First-principles data

Q: What does r²SCAN+rVV10 give for an isolated slab with 6 metal-atom layers built from bulk P21/c ZrO2 in the (-111) orientation (2 H2O per side, doping 2 Y_Zr and 1 V_O per 44 Å² cell, dopants far from both faces in the middle layers) (remark: not checked against measurements)?
A: The solution energy (taking up bixbyite Y2O3 and giving off monoclinic ZrO2) is 0.693 eV per Y.

Task: estimate the PBEsol on r²SCAN+rVV10 geometries result for a free-standing (101) film of 6 cation layers cut from tetragonal (P42/nmc) Hf0.5Zr0.5O2 (indexed on a 3.6 × 3.6 × 5.2 Å cell, Hf and Zr in alternate planes, bare, doped with 1 Y for Hf and 1 interstitial H per 45 Å² cell, dopants in the second cation layer) (remark: not checked against measurements; the doped film is only metastable).
Answer: solution energy (taking up bixbyite Y2O3 and H2O and giving off monoclinic HfO2) -0.311 eV per Y and change on doping in the vacuum-level step (face near the dopants minus far face) 0.02 eV